Computed values

| crystal | space group | case | theory | remark | result |
|---|---|---|---|---|---|
| monoclinic Na2HOCl | P2_1/m, no. 11 | - | DFT (r2SCAN) | - | static dielectric constant 6.2 |
| HfSnO4 | I-4m2 | - | hybrid DFT (HSE06) | - | calculated band gap 4.88 eV |
| tetragonal TaCoAl5 | P4/mmm, no. 123 | - | DFT (PBEsol) | - | volume 15.1 Å³ per atom |
| La2GaSe | R-3m | - | DFT (r2SCAN) | - | resistivity at 300 K 85.0 μΩ cm |
| orthorhombic Hf2ZrRh6Ga3 | Immm, no. 71 | - | DFT (r2SCAN) | - | volume 15.4 Å³ per atom |
| trigonal MgAgCl3 | P-31m, no. 162 | +2.4% equibiaxial strain in (11-20), other strain components zero | HSEsol | - | calculated band gap 4.42 eV |
| rhombohedral ScInSb2Se6 | R3m, no. 160 | - | r2SCAN+rVV10 | - | lowest optical phonon at the zone centre (negative if imaginary) 14.42 cm⁻¹ |
| rhombohedral tellurium trioxide | R-3c, no. 167 | uniaxially strained by -1.5% along [0001] | DFT (r2SCAN) | - | lowest optical phonon at the zone centre (negative if imaginary) 232.1 cm⁻¹; mean lattice thermal conductivity at 300 K 59.91 W/(m K); lattice thermal conductivity across the c axis at 300 K 51.76 W/(m K); lattice thermal conductivity along the c axis at 300 K 76.21 W/(m K); mean lattice thermal conductivity at 300 K with a single isotope of each element 62.20 W/(m K) |
| orthorhombic Ti4Co3Cu | Pmmm, no. 47 | under +3% shear between [100] and [010] | DFT (r2SCAN) | doubtful | density of states within about 0.2 eV of the Fermi level 0.606 states/eV per atom; spin polarisation near the Fermi level 43.77 %; largest spin moment on one atom 1.465 μB; energy relative to the unstrained cell 3.438 meV/atom; shear stress 2.712 GPa |
| orthorhombic TaMoCN | Imm2, no. 44 | - | MACE-MPA-0 (machine-learned potential) | - | lowest optical phonon at the zone centre (negative if imaginary) 120.8 cm⁻¹ |
| tetragonal NbNiGe | I4/mmm, no. 139 | - | DFT (r2SCAN) | - | resistivity from phonons at 300 K (in the basal plane) 52.38 μΩ cm; resistivity from phonons at 300 K (along c) 26.64 μΩ cm; electron-phonon coupling constant λ 0.278; electrons' mean free path at 300 K 4.271 nm |
| tetragonal CsKNa2Te2 | P4mm, no. 99 | +2.4% equibiaxial strain in (110), other strain components zero | DFT (PBEsol) | without LO-TO splitting | highest zone-center phonon frequency 170 cm⁻¹ |
| rhombohedral Sc4S | R-3m, no. 166 | 0.5 GPa | LDA (VWN) | - | density of states within about 0.2 eV of the Fermi level 1.406 states/eV per atom |
| tetragonal NbCu3 | I4/mmm, no. 139 | - | OFR2 | - | formation energy 0.08 eV per atom |
| rhombohedral NbWTi2C4 | R3m, no. 160 | - | PET-OMAD-S (machine-learned potential) | - | bulk modulus 275 GPa |
| In5NAs4 | Imm2 | - | optB86b-vdW | doubtful: it includes the strain energy of another functional's geometry | formation energy -0.07 eV per atom |